First-principles data

crystal & symmetry & theory & result \\
\hline
cesium telluride (Cs$_{2}$Te) & Pnma, No. 62 & phonons at Γ and the response to a field (r²SCAN) & static dielectric constant used in AMSET 8.4; effective polar-mode energy E$_{po}$ 11 meV \\
PdSnS & P2$_{1}$3, No. 198 & r²SCAN with the gap of HSE06, with independent particles & optical constant k of the film at 248 nm 2.13; index of refraction of the film at 248 nm 1.76 \\